Crystal & Space group & Functional & Bulk modulus B [GPa] \\
\hline
Cd3UO6 & P21/c & DFT (r2SCAN) & 132 \\